Computed values

Crystal & Symmetry & Case & Theory & Remark & Result & measured \\
\hline
MgZr$_{3}$Zn$_{4}$ & #139 & - & r²SCAN & - & density 6.49 g/cm³; energy above competing phases 12 meV/atom; cohesive energy 3.37 eV/atom; states at Fermi level 0.34 per eV per atom & - \\
Hf$_{2}$Si & #140 & - & RPBE & - & adsorption energy of H by RPBE -0.88 eV & - \\
VMn$_{2}$B$_{4}$ & #71 & - & r²SCAN & - & bulk modulus 256 GPa & - \\
Ca$_{11}$Sn(O$_{2}$)$_{6}$F$_{12}$ & #1 & - & r²SCAN & - & shear modulus 40 GPa; Young's modulus 104 GPa & - \\
BaSbF5 & Pbcm & - & HSE & - & calculated least direct gap 6.22 eV & - \\
Tl$_{3}$PO$_{4}$ & #173 & - & HSE & - & net magnetic moment 0.00 μB/atom & - \\
Pb$_{7}$CuSn$_{24}$Te$_{32}$ & #160 & - & r²SCAN & - & bulk modulus 30 GPa & - \\
NaWO$_{2}$(AsO$_{4}$) & #33 & - & derived from HSE06, and from the study of self-trapping (r2SCAN, with the carrier's self-interaction removed) & - & calculated band gap less the depth of the self-trapped hole's level 2.53 eV & - \\
Ag8Bi7VF32 & I4/mmm & - & r2SCAN0 & the magnetic order is undecided & net magnetic moment 0.04 μB/atom & - \\
kesterite Ag$_{2}$ZnSnTe$_{4}$(1 0 1) & - & alternative slab cut & r2SCAN+rVV10 & - & surface energy 0.44 J/m2 & - \\
HfRuGe(11$\bar{2}$1) & #189 & - & r²SCAN & - & surface energy 1.82 J/m2 & - \\
Sr$_{3}$Al$_{2}$N$_{4}$ & #52 & - & the study of doping limits (r2SCAN+rVV10, against HSE06's band edges) & - & p-type doping limit above the valence-band top 0.42 eV; n-type doping limit below the conduction-band bottom -0.08 eV & - \\
MgSn(AsO$_{4}$)$_{2}$ & #12 & - & r²SCAN & - & bulk modulus 78 GPa & - \\
Zr$_{3}$Ru$_{3}$Ge$_{2}$B(11$\bar{2}$1) & #189 & - & r²SCAN & - & adsorption energy of F by r2SCAN -2.021 eV & - \\
Sc$_{2}$VAl$_{3}$ & #166 & - & GGA-PBEsol & - & bulk modulus 101 GPa & - \\
Zr$_{3}$N$_{2}$(11$\bar{2}$6) & #167 & - & r²SCAN & - & work function 2.93 eV & - \\
Li$_{2}$BaPt$_{3}$ & #191 & neutral vacant Pt site ($\mathrm{Va_{Pt}}$) & r2SCAN with the RPA's correction & - & energy of a vacancy of Pt with the RPA's correction 2.06 eV & - \\
K$_{2}$HgO$_{2}$ & #139 & neutral vacant O site ($\mathrm{Va_{O}}$) & r²SCAN & - & change of the net moment by a vacancy 0.00 μB & - \\
Th$_{2}$CN & #123 & spin-restricted & r²SCAN & - & formation energy -1.09 eV/atom & - \\
Cu$_{8}$CdBe$_{15}$Ga$_{8}$Te$_{32}$ & #81 & - & HSEsol & - & density 5.70 g/cm³; energy above competing phases 19 meV/atom & - \\
BaSrTi$_{2}$O$_{6}$ & #225 & - & G0W0 from r2SCAN & - & calculated band gap by G0W0 3.42 eV & Ba0.5Sr0.5TiO3 (alloy, Pm-3m): optical gap = 3.2 eV (film, spin-coated at 8000 rpm on Si(100), annealed 850 C, reflectance Tauc plot) \\
SrBi2O6 & P-31m & - & HSEsol & - & calculated band gap 3.01 eV & band gap = 1.93 eV (PbSb2O6 type) \\
MoCoB2 & Pnma & (112) surface, no spin & r²SCAN & - & work function 5.13 eV & - \\
Pt$_{31}$ZrS$_{32}$ & #44 & - & r²SCAN & - & net magnetic moment 0.00 μB/atom & - \\